Simulation summary

rubidium cerium fluoride Rb3CeF6 (space group Fm-3m) | r2SCAN+U | mean Rb Bader volume: 29.9 Å³ | mean Ce Bader volume: 18.0 Å³ | mean F Bader volume: 20.8 Å³
praseodymium iridium germanide Pr2Ir3Ge5 (space group Ibam) | r²SCAN | DOS(E_F) (with SOC): 0.31 per eV per atom
copper palladium bromide Cu3PdBr8 (space group C2/m) | r2SCAN+U+rVV10 | formation enthalpy: -0.43 eV per atom
lanthanum silver carbide La4Ag2C (space group C2/m) | r²SCAN | B_0: 45 GPa
Y-Mg-Ni compound YMg8Ni4 (space group I4/mmm) | r²SCAN | Y 4d electron count per atom (filled states): 2.7 | mean energy of the filled yttrium 4d states measured from the Fermi level: -1.65 eV | Ni 3d electron count per atom (filled states): 9.1 | mean energy of the filled nickel 3d states measured from the Fermi level: -1.50 eV
Ac2TeS2 (space group P-3m1) | r2SCAN+rVV10 shifted to the HSE06 gap | static index of refraction (electronic only): 2.42 | electronic part of the relative permittivity (ε_el): 5.86 | refractive index at a wavelength of 589 nm: 2.56 | long-wavelength birefringence: 0.022 | Δn(589 nm): 0.029 | ν_d: 14
sodium copper zinc fluoride NaCuZnF6 (space group P-31c) | r²SCAN | spin splitting between the valence band edges: 0.06 eV | opposite-spin CBM relative to the overall CBM: 4.41 eV
Y-Co-In compound YCo4In (space group F-43m) | r²SCAN | imaginary part of the interband dielectric function at 3 eV: 12 | imaginary part of the interband dielectric function at 5 eV: 8.9